crystal; space group; case; functional; remark; result
ordered Hf₀.₅Zr₀.₅O₂; Pc; carbon-strontium pair (C_O–Sr_Hf), polar orthorhombic polymorph, (001) planes occupied alternately by hafnium and zirconium, net charge -1, electron spin 1/2, at the oxygen position averaging 2.11 Å from 2 Hf and 1 Zr, symmetry close to C1; DD-PBE0 on HSE06 geometries; -; "spin population summed over all C atoms 0.70 electrons; spin population summed over all Hf atoms 0.04 electrons; spin population summed over all O atoms 0.24 electrons; spin population summed over all Sr atoms 0.01 electrons; spin population summed over all Zr atoms 0.02 electrons"
monoclinic HfO₂; -; tin-copper pair (Sn_Hf–Cuᵢ), charge 0, spin 1/2, about C1 symmetry, nucleus: O with 1 Sn at 2.15 Å and 3 Hf at 2.15 to 2.23 Å, 2.15 Å from the atom with the most spin; DD-PBE0 on HSE06 geometries; this charge is never the stable one; "¹⁷O Fermi contact term -43.1 MHz; anisotropic ¹⁷O hyperfine coupling constant b (A∥ = a + 2b) -8.17 MHz; ¹⁷O nuclear quadrupole coupling e²Qq/h -1.51 MHz; N↑ − N↓ in the atom's Voronoi cell 0.057 electrons"
gas-phase dissociative electron attachment e⁻ + PdCl2(cod) → PdCl(cod)⁻ (rearranged) + Cl; -; cod: 1,5-cyclooctadiene; ωB97M-V//ωB97X-D3(BJ); not checked against measurements; 0 K thermochemical threshold energy 0.94 eV
NiSi; Pnma; single additional Mo atom, on a Ni site, having kicked out the Ni atom; r²SCAN; -; "partial charge on molybdenum from Bader analysis 0.16 e; atomic magnetic moment of molybdenum 0 Bohr magnetons; relaxation volume 20.2 Å3; nearest Mo–Si separation 2.38 Å; nearest Mo–Ni separation 2.74 Å"